At the rSCAN level, MgAs2 (I4122) shows a hole effective mass m_h* harmonically averaged over directions of 0.318 m_e.
At the r2SCAN+SOC level, NaInSTe (Cc) (remark: doubtful) shows a hole effective mass m_h* harmonically averaged over directions of 0.609 m_e.